Simulation summary

- gas-phase dissociation Ir(CO)(CNMe) → Ir(CO) + CNMe, CNMe: methyl isocyanide: B2GP-PLYP-D3(BJ)//ωB97X-D3(BJ) (remark: not checked against measurements) bond dissociation energy at 0 K 2.44 eV
- the gas-phase dissociation C2HF3 → CF2 + CHF, parent molecule: trifluoroethylene: PBE0-D3(BJ)//ωB97X-D3(BJ) (remark: not checked against measurements) bond dissociation energy at 0 K 4.99 eV
- the gas-phase dissociation Ir(allyl)(CO)3 → Ir(CO)3 + allyl: B2GP-PLYP-D3(BJ)//ωB97X-D3(BJ) (remark: not checked against measurements) bond dissociation energy at 0 K 3.06 eV
- gas-phase dissociation GaMe2(CH2Ph) → GaMe(CH2Ph) + CH3: B2GP-PLYP-D3(BJ)//ωB97X-D3(BJ) (remark: not checked against measurements) bond dissociation energy at 0 K 3.14 eV
- gas-phase dissociation TiCl(OEt) → Ti(OEt) + Cl: PBE0-D3(BJ)//ωB97X-D3(BJ) (remark: not checked against measurements; a ground state's spin is unsure) bond dissociation energy at 0 K 5.22 eV
- gas-phase dissociation ZnMe(NEtMe) → ZnMe + NEtMe: CCSD(T)//ωB97X-D3(BJ) (remark: not checked against measurements) bond dissociation energy at 0 K 3.26 eV
- gas-phase dissociation CuEt → Cu + C2H5: ωB97M-V//ωB97X-D3(BJ) (remark: not checked against measurements) bond dissociation energy at 0 K 2.19 eV
- gas-phase dissociation CH2(SiMe3)2 → (CH3)3SiCHSi(CH3)3 + H, parent molecule: bis(trimethylsilyl)methane: PBE0-D3(BJ)//ωB97X-D3(BJ) (remark: not checked against measurements) bond dissociation energy at 0 K 4.04 eV
- BHCl2 → BHCl + Cl (gas phase): B2GP-PLYP-D3(BJ)//ωB97X-D3(BJ) (remark: not checked against measurements) bond dissociation energy at 0 K 5.14 eV
- the gas-phase dissociation HfCp2Me2 → HfCpMe2 + Cp: B2GP-PLYP-D3(BJ)//ωB97X-D3(BJ) (remark: not checked against measurements) bond dissociation energy at 0 K 4.68 eV
- the gas-phase dissociation MoMeF → MoF + CH3: PBE0-D3(BJ)//ωB97X-D3(BJ) (remark: not checked against measurements) bond dissociation energy at 0 K 2.41 eV
- gas-phase dissociation Ru(EtCp)Me(CO)2 → Ru(EtCp)Me(CO) + CO: PBE0-D3(BJ)//ωB97X-D3(BJ) (remark: not checked against measurements) bond dissociation energy at 0 K 2.23 eV
- cleavage of the GaH3–NH3 bond in gas-phase GaH3(NH3): r²SCAN-D4//ωB97X-D3(BJ) (remark: not checked against measurements) bond dissociation energy at 0 K 0.89 eV
- cleavage of the NH2–CH2 bond in gas-phase CH2NH2, parent molecule: aminomethyl radical: PBE0-D3(BJ)//ωB97X-D3(BJ) (remark: not checked against measurements) bond dissociation energy at 0 K 4.37 eV
- cleavage of the SiH2(OH)–OH bond in gas-phase SiH2(OH)2: ωB97M-V//ωB97X-D3(BJ) (remark: not checked against measurements) bond dissociation energy at 0 K 5.62 eV
- CH2Cl → CHCl + H (gas phase): B2GP-PLYP-D3(BJ)//ωB97X-D3(BJ) (remark: not checked against measurements; a ground state's spin is unsure) bond dissociation energy at 0 K 4.38 eV